With r2SCAN+D3(BJ), we obtain for C₇H₁₀N₂O₂ (P1̄) (at 6 GPa) a change in volume of -18.99 %.

With vdW-DF2, we obtain for Hf2TaVS8 (P3m1) a calculated band gap of 0.0 eV.